Calculated properties

Formula	Symmetry	Case	Method	Result
CrSb2	Pnn2	-1% uniaxial strain along [100]	PET-OMat-S (machine-learned potential)	energy relative to the unstrained cell 0.430 meV/atom; uniaxial stress, positive in tension -0.551 GPa
Ga1 Mn1 Ni6	P4/mmm, tetragonal	-2.4% [001] uniaxial strain, lateral dimensions fixed	GGA-PBEsol	density of states within about 0.2 eV of the Fermi level 0.970 states/eV per atom; spin polarisation near the Fermi level -11.04 %; largest spin moment on one atom 2.959 μB; magnetocrystalline anisotropy (positive for an easy axis) -0.014 meV/atom; magnetocrystalline anisotropy per volume (positive for an easy axis) -0.218 MJ/m³; orbital moment of the most magnetic element 0.013 μB